At the GGA-PBEsol level, a neutral vacancy on the Mg sublattice (V(Mg)) in Ag3MgBa4 (space group Pmm2, orthorhombic) shows a M_tot(with vacancy) − M_tot(pristine) of 0.00 μ_B.
At the r²SCAN level, Zr2AlSi (space group Amm2) shows a fully quasi-harmonic mean linear thermal expansivity at T = 300 K computed with r2SCAN of 7.5 ×10⁻⁶ K⁻¹, a percentage of the positive CTE contribution offset by negative-Grüneisen modes at 300 K (r2SCAN) of 0.00 %, a r²SCAN coefficient of thermal expansion along the direction of lowest expansion at 300 K of 6.4 ×10⁻⁶ K⁻¹ and a r2SCAN linear thermal expansion coefficient (LTEC) along the direction of maximum expansion at 300 K of 8.2 ×10⁻⁶ K⁻¹.
At the r²SCAN level, the (010) surface of Ni2La3Si3 (space group Cmcm, orthorhombic) (NM calculation) shows a vacuum work function of 2.12 eV.
According to r2SCAN+rVV10, a neutral S vacancy in BaCdS2 (space group Pnma) has a M_tot(with vacancy) − M_tot(pristine) of 0.00 μ_B.
At the r²SCAN level, GaLa3Se6 (space group Cmc21, orthorhombic) shows a r2SCAN electronic dielectric constant of 6.56.
At the G0W0 with spin-orbit coupling level, SnMgAsP (space group Cc, monoclinic) shows a computed band-gap energy of 1.78 eV.
According to r²SCAN, the (111) surface of antiperovskite Co3MgC (space group Pm-3m, cubic) has a vacuum work function of 4.61 eV.
According to r²SCAN, the (301) surface of NiPt8 (space group I4/mmm) has a vacuum work function of 5.54 eV.
At the r2SCAN+rVV10 level, the (10-13) surface of Bi2Sc3Se (space group P63/mmc, hexagonal) shows a vacuum work function of 3.12 eV.
At the r²SCAN level, the (010) surface of MnVB3 (space group Cmcm, orthorhombic) shows a surface energy γ of 2.38 J/m².
At the r²SCAN level, Hf2Al4C5 (space group R-3m) shows a total magnetic moment per atom of 0.00 Bohr magnetons per atom.
At the r²SCAN level, the (010) surface of PdTbGe (space group Imm2, orthorhombic) shows a surface energy γ of 1.49 J/m².
At the r²SCAN level, Hf2GeP (space group P63/mmc, hexagonal) shows a bulk modulus B of 133 GPa.
According to r²SCAN, the (001) surface of PdNi2 (space group I41/amd, tetragonal) has a surface energy γ of 1.83 J/m².
According to r²SCAN, the (210) surface of HfZr2O (space group Pnna) has a vacuum work function of 3.73 eV.
According to r2SCAN+U, Fe2BP3O12 (space group P63/m, hexagonal) has a mass density of 3.25 g/cc and a signed distance to the hull of all other phases (positive above) of -3 meV per atom. In experiments on it, the density is 3.27 g/cm³ (hexagonal, calculated from X-ray cell).
According to r²SCAN, a neutral vacancy on the In sublattice (V(In)) in chalcopyrite lithium indium telluride has a M_tot(with vacancy) − M_tot(pristine) of 1 μ_B.
According to the study of doping limits (r2SCAN+rVV10, against HSE06's band edges), In2O(PO4) (space group P-1) has an n-type dopability limit below the conduction-band minimum (CBM) of -0.05 eV and a Fermi-level limit for hole doping, measured upward from the top of the valence band of 0.97 eV.
According to r²SCAN, WY6O12 (space group R-3, rhombohedral) has a bulk modulus B of 156 GPa.
At the an estimate of Ce³⁺'s light (r2SCAN+U ΔSCF and a learned potential's force constants) level, Ca2P2S6 (space group P21/c) shows a predicted Stokes shift ΔS of the Ce³⁺ activator of 0.37 eV and an estimated spectral width of each of the two luminescence bands of trivalent cerium at 300 K of 235 meV.
According to r²SCAN, the (011) surface of zinc oxalate (space group P21/c, monoclinic) has a surface energy γ of 0.25 J/m².
According to r²SCAN, Al2CoMn (space group I4/mmm, tetragonal) (elements: metals) has an energy cost of the most favourable interchange of two atoms of different species of 0.01 eV.
At the the study of doping limits (r2SCAN, against HSE06's band edges) level, Cu2SiTe3 (space group Cc, monoclinic) shows an n-type dopability limit below the conduction-band minimum (CBM) of 0.514 eV and a Fermi-level limit for hole doping, measured upward from the top of the valence band of -0.70 eV.
According to GGA-PBEsol, Pt8Y3Rb (space group R3m, rhombohedral) has a mass density of 14.20 g/cc and a N(E_F) of 0.75 per eV per atom.
At the r2SCAN+rVV10 level, the (110) surface of Ag2HgGeTe2Se2 (space group C2) shows a surface energy γ of 0.39 J/m².
At the r²SCAN level, In2ScLi2 (space group I4/mmm, tetragonal) (remark: the magnetic order is undecided) shows a highest magnetic moment on any atom of 0.31 μ_B, a spontaneous magnetization of 0.00 T, a magnitude of the spin polarization at the Fermi level of 0.00 % and an energy advantage of parallel spin alignment over the best alternative arrangement of -1 meV per magnetic atom.
At the r²SCAN level, lanthanum heptatantalate (space group P-6c2, hexagonal) shows an electron polaron level depth (E_CBM − ε_pol) of 0.70 eV and a self-trapping energy E_ST for electrons of 0.21 eV.
According to HSE, IrPa3Sr8F44 (space group P1, triclinic) has a computed band-gap energy of 2.48 eV.
According to GGA-PBEsol, MoSr16Si7O32 (space group P1, triclinic) has a volume of 14.1 Å3/atom.
At the r²SCAN level, TiKIO6 (space group P312, trigonal) shows a total magnetic moment per atom of 0.00 Bohr magnetons per atom.
According to r2SCAN+rVV10, the (21-34) surface of YGd3O6 (space group R-3, rhombohedral) has a surface energy γ of 1.41 J/m².
According to r²SCAN, the (01-12) surface of MgSnB2O6 (space group R-3, rhombohedral) has a surface energy γ of 1.11 J/m².